| formula | space group | functional | remark | result |
|---|---|---|---|---|
| GaB2As2Sb | Imm2, orthorhombic | GGA-PBEsol | - | density of states N(E) averaged over approximately EF ± 0.2 eV 0.185 states/eV per atom |
| CoPt5Cu4 | P4/mmm, tetragonal | PBEsol+DMFT | - | maximum long-time d-shell magnetic moment in the paramagnetic phase 1.653 μB; largest instantaneous d-shell magnetic moment 1.914 μB |
| IrPd7 | Fm-3m, cubic | SevenNet-l3i5 (machine-learned potential) | - | compression modulus 188 GPa |
| VFePd4 | Cmmm, orthorhombic | DFT-LDA | doubtful: it includes the strain energy of another functional's geometry | formation energy -0.19 eV per atom |